Formula & Space group & Method & Result \\
\hline
cubic Fr$_{2}$LiCmBr$_{6}$ & No. 225 & r2SCAN+rVV10 shifted to the HSE06 gap & long-wavelength refractive index 1.79; ε$_{inf}$ 3.21; real refractive index (589 nm) 1.82; V-number 40; direct absorption edge (α = 1 μm⁻¹) 5.41 eV; calculated absorption onset energy minus bandgap 0.14 eV \\
Ba2EuB6O12 & R-3 & r2SCAN shifted to the HSE06 gap & long-wavelength refractive index 1.65; ε$_{inf}$ 2.72; real refractive index (589 nm) 1.68; Δn(λ → ∞) 0.070; Δn(589 nm) 0.072; direct absorption edge (α = 1 μm⁻¹) 3.09 eV \\
tetragonal SrLaVO$_{4}$ & No. 107 & r2SCAN+U shifted to the HSE06 gap & long-wavelength refractive index 2.09; ε$_{inf}$ 4.37; real refractive index (589 nm) 2.15; Δn(λ → ∞) 0.025; Δn(589 nm) 0.036; direct absorption edge (α = 1 μm⁻¹) 3.23 eV \\
rhombohedral Na$_{3}$PdSc$_{3}$O$_{8}$ & No. 166 & r2SCAN shifted to the HSE06 gap & long-wavelength refractive index 2.00; ε$_{inf}$ 3.99; real refractive index (589 nm) 2.06; Δn(λ → ∞) 0.196; Δn(589 nm) 0.226; V-number 20 \\
monoclinic CuMn$_{3}$Cl$_{8}$ & No. 12 & r2SCAN+U+rVV10 shifted to the HSE06 gap & long-wavelength refractive index 1.88; ε$_{inf}$ 3.53; real refractive index (589 nm) 2.02; Δn(λ → ∞) 0.099; Δn(589 nm) 0.250; direct absorption edge (α = 1 μm⁻¹) 2.01 eV \\
C3H6N8O3 & P21/c & r2SCAN+rVV10 shifted to the HSE06 gap & long-wavelength refractive index 1.80; ε$_{inf}$ 3.24; real refractive index (589 nm) 1.85; Δn(λ → ∞) 0.452; Δn(589 nm) 0.521; V-number 20 \\
MgBe2TeO6 & C2/c & r2SCAN shifted to the HSE06 gap & long-wavelength refractive index 1.76; ε$_{inf}$ 3.09; real refractive index (589 nm) 1.78; Δn(λ → ∞) 0.057; Δn(589 nm) 0.058; V-number 51 \\
tetragonal CuReO$_{4}$ & No. 110 & r2SCAN shifted to the HSE06 gap & long-wavelength refractive index 2.40; ε$_{inf}$ 5.78; real refractive index (589 nm) 2.72; Δn(λ → ∞) 0.049; Δn(589 nm) 0.084; direct absorption edge (α = 1 μm⁻¹) 2.72 eV \\